DFT results

V$_{\mathrm{O}}^{0}$ in SrRhCoO$_{6}$ in P312, trigonal (27-atom cell) was studied in DFT (r2SCAN), where its net spin moment of the cell equals 6 μB and its largest spin moment on one atom equals 0.954 μB. Within MACE-MPA-0 (machine-learned potential), a (010) slab of Pd$_{6}$ZnIn$_{5}$ in C2/m, monoclinic (6.8 Å film) is found to have a surface energy of 0.65 J/m2. Ga$_{\mathrm{C}}$ (site 3 of 4) in AgC$_{4}$NH$_{3}$I in P$\bar{1}$, triclinic (1 in 16) was studied in SCAN+rVV10, where its net spin moment of the cell equals 1 μB and its largest spin moment on one atom equals 0.324 μB. Within DFT (r2SCAN), Na$_{\mathrm{Zr}}$ in YZr$_{2}$Zn$_{9}$ in C2/m, monoclinic (1 in 6) is found to have a density of states within about 0.4 eV of the Fermi level of 0.526 states/eV per atom. Within r2SCAN+D3(BJ), P$_{\mathrm{Mo}}^{0}$ (site 3 of 4) in TaWMo$_{4}$P$_{6}$ in P1, triclinic (36-atom cell) is found to have a density of states within about 0.4 eV of the Fermi level of 0.406 states/eV per atom. Within SG4, a (100) slab of SrRhBi in P2$_{1}$/m, monoclinic (10.9 Å film) is found to have a density of states within about 0.2 eV of the Fermi level of 0.469 states/eV per atom. Ba substituting for La (site 2 of 2) in La3Y12Sc in P4/mmm (1 in 6) was studied in DFT (PBEsol), where its substitution energy equals 0.75 eV. The (110) surface of Ni3Te2Se4 in C2/m (3.6 Å film) was studied in DFT (PBEsol), where its surface energy equals 0.66 J/m2. Cd3AlGa2As3Se3 in Cm was studied in DFT (r2SCAN), where its volume equals 25.5 Å³/atom. Se$_{\mathrm{Sn}}^{0}$ in a sheet of PdSnSe$_{4}$ (36-atom cell) was studied in DFT (r2SCAN), where its electron affinity equals 5.19 eV. Within DFT (LDA), P$_{\mathrm{N}}$ in RbVN$_{2}$ in Fd$\bar{3}$m, cubic (1 in 16) is found to have a calculated widest gap near the Fermi level of 0.232 eV and a calculated gap between filled and empty levels of 0.232 eV. A (11$\bar{2}$0) slab of ordered Mg$_{0.25}$Cd$_{0.75}$S$_{0.25}$Te$_{0.75}$ in R3m, rhombohedral (6.7 Å film) was studied in HISS (remark: doubtful: it includes the strain energy of another functional's geometry), where its surface energy equals 0.31 J/m2. Within DFT (PBEsol), a (0001) slab of gallium monophosphide in R$\bar{3}$m, rhombohedral (6.4 Å film) is found to have an electron affinity of 3.01 eV. In experiments on GaP (zincblende, F-43m), the electron affinity is 3.8 eV (298 K). The (110) surface of V2MoSi in Ama2 (7.7 Å film) was studied in DFT (r2SCAN), where its surface energy equals 2.85 J/m2. Au$_{\mathrm{Nb}}$ in lithium niobite in P6$_{3}$/mmc, hexagonal (1 in 8) was studied in DFT (PBEsol), where its net spin moment of the cell equals 2.002 μB and its largest spin moment on one atom equals 0.302 μB. Zn$_{3}$PbSe$_{4}$ in Pm$\bar{3}$m, cubic was studied in r2SCAN+SOC, where its density of states within about 0.4 eV of the Fermi level equals 0.161 states/eV per atom. Within DFT (PBEsol), F$_{\mathrm{O}}$ (site 1 of 2) in LaFeAl$_{2}$O$_{6}$ in R3, rhombohedral (4.17% F) (remark: not the ground state) is found to have a net spin moment of the cell of 19 μB and a largest spin moment on one atom of 3.812 μB. Within DFT (r2SCAN), a neutral Mn vacancy in cotunnite-type MnF2 in Pnma (24-atom cell, Mn-rich) (remark: not the ground state; doubtful) is found to have a formation energy of 4.11 eV. A neutral In vacancy (site 1 of 6) in In6AlAs4Sb3 in R3m (42-atom cell, from the pure elements) was studied in DFT (PBEsol) (remark: doubtful: it relaxed to a cell whose proportions differ from the given one's by over 8%), where its formation energy equals 1.81 eV. Within SG4, Ni3Ti-type ZrPt$_{3}$ is found to have a density of states within about 0.4 eV of the Fermi level of 0.225 states/eV per atom. Within r2SCAN+rVV10, HgPH$_{3}$ in P2$_{1}$/m, monoclinic is found to have a median energy of the optical transitions of 4.710 eV. A (10$\bar{1}$0) slab of Mg$_{4}$Au$_{3}$As in R$\bar{3}$m, rhombohedral (4.0 Å film) was studied in DFT (r2SCAN), where its density of states within about 0.2 eV of the Fermi level equals 0.255 states/eV per atom. Within AM05, Sc$_{4}$SiAsS$_{2}$ in P2/m, monoclinic is found to have a density of states within about 0.4 eV of the Fermi level of 0.295 states/eV per atom. CoNi$_{4}$Cu in P4/mmm, tetragonal was studied in SevenNet-l3i5 (machine-learned potential) (remark: without LO-TO splitting), where its highest zone-center phonon equals 325 cm-1. Within MACE-MPA-0 (machine-learned potential), VMo2CrN4 in P3m1 is found to have a lowest optical phonon at the zone centre (negative if imaginary) of 110.5 cm⁻¹. A (001) slab of MgCd$_{2}$SSe$_{2}$ in Immm, orthorhombic (11.7 Å film) was studied in hybrid DFT (HSE06), where its mean distance to the nearest neighbour equals 2.660 Å, its distance between the film's outermost nuclei equals 9.907 Å and its shortest distance between two atoms equals 2.574 Å. Within SevenNet-l3i5 (machine-learned potential), a neutral Ni vacancy in LaScNiP2 in P63mc (30-atom cell, from the pure elements) is found to have a formation energy of 0.86 eV. SnPtO$_{4}$ in I4$_{1}$md, tetragonal was studied in hybrid DFT (HSE06), where its calculated band gap equals 2.67 eV. A (11$\bar{2}$0) slab of LaPtAs in P$\bar{6}$m2, hexagonal (8.7 Å film) was studied in N12, where its work function equals 3.29 eV. Within hybrid DFT (HSE06), Pd$_{\mathrm{Pt}}$ (9-fold site) in HfPtAl in P$\bar{6}$2c, hexagonal (1 in 12) is found to have a density of states within about 0.4 eV of the Fermi level of 0.286 states/eV per atom. Within r2SCAN+D3(BJ), a (11$\bar{2}$0) slab of BaIrSbO$_{6}$ in P312, trigonal (8.0 Å film) is found to have an ionization potential of 5.47 eV. SrAu$_{2}$Ga$_{2}$Sn in P$\bar{3}$m1, trigonal was studied in DFT (PBEsol), where its formation energy equals -0.44 eV/atom.